Computed values

## I-42d ZnGeAs2(110)/Fd-3m Ge(110) heterojunction
r2SCAN+rVV10 with dielectric-dependent hybrid r2SCAN band edges results
remark: not checked against measurements
ΔEv (ZnGeAs2 relative to Ge): -0.46 eV
ΔEc (ZnGeAs2 relative to Ge): -0.10 eV

## In0.1875Al0.8125As/AlAs0.8125Sb0.1875 heterostructure, coherently strained to (001)-oriented In0.1875Al0.8125As
HSE06+SOC results
ΔEc (AlAs0.8125Sb0.1875 relative to In0.1875Al0.8125As): -0.106 eV
ΔEv (In0.1875Al0.8125As relative to AlAs0.8125Sb0.1875): -0.215 eV
calculated energy gap of In0.1875Al0.8125As: 1.969 eV
calculated energy gap of AlAs0.8125Sb0.1875: 1.648 eV

## R-3m MgAl2Se4(0001) on Fm-3m CaF2(111)
r2SCAN+rVV10 with HSE06 band edges results
ΔEv (MgAl2Se4 relative to CaF2): 4.00 eV
ΔEc (MgAl2Se4 relative to CaF2): -3.53 eV

## I4/mcm W2B(101) on top of Pm-3m PdCu3(100)
r2SCAN+rVV10 results
work of separation: 4.16 J/m2
shortest interatomic distance across the interface: 2.14 Å
work function difference (W2B minus PdCu3): -0.50 eV

## NbSn2 on CdSe(0001)
r2SCAN with HSE06 band edges results
remark: this method failed its lab check
Ec − EF at the interface: -0.21 eV
EF − Ev at the interface: 1.62 eV

## Lu5Si3/Si(100) interface, with segregated As
r²SCAN results
γ_int: 0.70 J/m2

## InP/In0.8125Ga0.1875As0.0625P0.9375 heterostructure, coherently strained to (110)-oriented InAs0.25P0.75
HSE06+SOC results
ΔEc (In0.8125Ga0.1875As0.0625P0.9375 relative to InP): -0.043 eV
ΔEv (InP relative to In0.8125Ga0.1875As0.0625P0.9375): -0.098 eV
calculated energy gap of InP: 1.268 eV
calculated energy gap of In0.8125Ga0.1875As0.0625P0.9375: 1.128 eV

## In0.25Ga0.75Sb/InAs0.8125Sb0.1875 heterostructure, coherently strained to (001)-oriented InAs
HSE06+SOC results
ΔEc (InAs0.8125Sb0.1875 relative to In0.25Ga0.75Sb): -0.760 eV
ΔEv (In0.25Ga0.75Sb relative to InAs0.8125Sb0.1875): 0.461 eV
calculated energy gap of In0.25Ga0.75Sb: 0.411 eV
calculated energy gap of InAs0.8125Sb0.1875: 0.112 eV

## Re2P/ZnO(10-10) interface
r2SCAN with HSE06 band edges results
remark: this method failed its lab check
Ec − EF at the interface: 0.30 eV
EF − Ev at the interface: 2.20 eV

## Cd3Hf on amorphous HfO2
r2SCAN with HSE06 band edges results
remark: a learned potential made the glass; doubtful
EF − Ev at the interface: 4.263 eV

## C2/c BiVO4(010) on Pca21 HfO2(100)
r2SCAN+rVV10 with HSE06 band edges results
ΔEv (BiVO4 relative to HfO2): 0.67 eV
ΔEc (BiVO4 relative to HfO2): -2.23 eV

## interface between TiN(001) and WO3(−101) (monoclinic tungsten trioxide structure)
r2SCAN+rVV10 with HSE06 band edges results
Ec − EF at the interface: -0.04 eV

## LaSi2 on Ga2AsP(001)
r²SCAN results
γ_int: 0.14 J/m2

## a-Ga2O3/InAlAs2 insulator-semiconductor interface
r²SCAN results
remark: a learned potential made the glass; this method failed its lab check
density ρ of the insulating film: 4.987 g/cm³
electronic contribution to the insulator's dielectric constant: 3.396

## I-42d AgInSe2(110)/I-42d AgInS2(110) heterojunction, fit 2
r2SCAN+rVV10 results
remark: not checked against measurements
ΔEv (AgInSe2 relative to AgInS2): 0.40 eV
ΔEc (AgInSe2 relative to AgInS2): -0.04 eV

## P-62m NaO(0001) on top of Pnma SrCO3(001)
r2SCAN+rVV10 results
work of separation: 0.96 J/m2
shortest interatomic distance across the interface: 2.22 Å
dipole potential step across the interface: 0.65 eV

## I4/m Ga2Te5(101)/R-3m CaCN2(11-20) heterojunction
r2SCAN+rVV10 with HSE06 band edges results
ΔEv (Ga2Te5 relative to CaCN2): 1.01 eV
ΔEc (Ga2Te5 relative to CaCN2): -2.35 eV

## Pm-3m Ti3InN(100) on Im-3m Fe(100)
r2SCAN+rVV10 results
work of separation: 4.89 J/m2
shortest interatomic distance across the interface: 2.02 Å
work function difference (Ti3InN minus Fe): -0.21 eV

## I4/mcm Mo5Si3(100) on top of P213 OsSi(100)
r2SCAN+rVV10 results
shortest interatomic distance across the interface: 2.43 Å
dipole potential step across the interface: -0.65 eV

## Pm-3m BaMoO3(100) on P21/c SrNb2O6(011)
r2SCAN+rVV10 results
remark: this method failed a lab check: work of separation
work of separation: 1.61 J/m2

## interface between Os(0001) and N-terminated TaN(0001) (tungsten carbide structure)
r2SCAN+rVV10 results
work of separation: 3.87 J/m2
metal–substrate work of adhesion Wa (not exceeding 2σ_metal): 3.87 J/m2
contact angle (CA): 86 °
interlayer distance at the interface: 1.59 Å

## KTaO3/SrZr0.5Ge0.5O3 heterostructure, coherently strained to (001)-oriented KTaO3
a dielectric-dependent hybrid+SOC results
remark: this method failed a lab check: barrier for electrons
ΔEc (SrZr0.5Ge0.5O3 relative to KTaO3): 2.757 eV

## Fm-3m Au(111) on top of Pm-3m ScPd3(111)
r2SCAN+rVV10 results
work of separation: 3.16 J/m2
shortest interatomic distance across the interface: 2.82 Å
work function difference (Au minus ScPd3): 0.89 eV

## CoAl(110) on ZnO(10−10) (wurtzite structure)
r2SCAN+rVV10 with HSE06 band edges results
Ec − EF at the interface: -0.02 eV

## crystalline HfC deposited on a-HfSiO4
r²SCAN results
remark: a learned potential made the glass
Φm of the separated electrode: 3.995 eV
unrelaxed interfacial separation energy per unit area: 1.177 J/m2

## P63/mmc Hf2S(0001) on top of P21/c As2Se3(010)
r2SCAN+rVV10 results
remark: this method failed a lab check: work of separation
work of separation: 3.32 J/m2

## interface between Rh(111) and Sr-terminated SrHfO3(101) (orthorhombic perovskite structure)
r2SCAN+rVV10 with HSE06 band edges results
Ec − EF at the interface: 2.89 eV

## interface between Au(111) and MgF2(110) (rutile structure)
r2SCAN+rVV10 results
interlayer distance at the interface: 2.42 Å

## P-6m2 NbN(10-10) on top of Pm-3m RuAl(110)
r2SCAN+rVV10 results
work of separation: 3.30 J/m2
shortest interatomic distance across the interface: 1.98 Å
work function difference (NbN minus RuAl): 0.81 eV

## a-Sr0.6Hf0.4O1.4/Si insulator-semiconductor interface
r²SCAN results
remark: a learned potential made the glass; this method failed its lab check
density ρ of the insulating film: 6.041 g/cm³
electronic contribution to the insulator's dielectric constant: 3.359

## Fd-3m C(111) on top of Fm-3m NiSi2(111)
r2SCAN+rVV10 results
remark: an idealized interface; this method failed its lab check
inverse interface capacitance with both electronic and lattice screening: -2.9 m²/F
relaxed-ion equivalent oxide thickness change ΔEOT: -1.0 Å

## Pnma GeSe(100)/P42/mnm MgF2(100) heterojunction
r2SCAN+rVV10 with HSE06 band edges results
ΔEv (GeSe relative to MgF2): 6.65 eV
ΔEc (GeSe relative to MgF2): -1.65 eV